## FeCo4Pd in Cm
DFT-PBEsol results
mean Co–neighbor distance (12 nearest neighbors): 2.515 angstrom
mean Pd–neighbor distance (12 nearest neighbors): 2.553 angstrom

## Co-Ir-Ag-Cu compound Co$_3$Ir$_6$Ag$_2$Cu in Pm
DFT-PBEsol results
mean Co–neighbor distance (12 nearest neighbors): 2.627 angstrom
mean Ir–neighbor distance (12 nearest neighbors): 2.662 angstrom